DFT results

reaction Rh(Cp)* → Rh(cyclo[CCHCHCHCH])* + H* on Si-terminated MnP-type RhSi(011) (axes b < a < c) / harmonic transition-state theory on RPBE//rev-vdW-DF2 (remark: the barrier may be too low, as DFT didn't follow the whole path) / log10 of the forward rate coefficient in s⁻¹ at 200 °C -8.1 / log10 of the forward rate coefficient in s⁻¹ at 300 °C -4.5 / log10 of the forward rate coefficient in s⁻¹ at 400 °C -2.0 / log10 of the reverse reaction rate per site in s⁻¹ at unit coverages and 300 °C 2.8